First-principles data

| formula | space group | method | density of states within about 0.2 eV of the Fermi energy [states/eV per atom] | mean Fermi velocity ⟨vF⟩ [10⁵ m/s] |
|---|---|---|---|---|
| Ga1 La1 | Pm-3m, cubic | HSEsol | 0.348 | 5.363 |